DFT results

DFT (r2SCAN) gives Sc2GaAlN4 (scandium gallium aluminum nitride) (P4/mmm) (pressure: 2.5 GPa) a cell volume per atom of 10 A^3/atom.